First-principles data

Formula  Symmetry  System  Functional  Result  observed
montroydite (mercury monoxide)  #62  -  DFT (LDA)  ΔEf -0.70 eV atom⁻¹  formation enthalpy -21.71 kcal/mol (montroydite, red form)
BaSr₂O₃  #164  under uniaxial strain of -3% in the [0001] direction, other dimensions fixed  GW (G0W0@PBE)  calculated Eg (direct) 4.139 eV  -
HfPtSi  #216  +1% [001] uniaxial strain  rev-vdW-DF2  strain energy 0.756 meV per atom; applied uniaxial stress (σ > 0 for tension) 1.307 GPa  -
Mn3CuZn4  Cmmm  -  LAK  net magnetization 1.31 μB per atom  -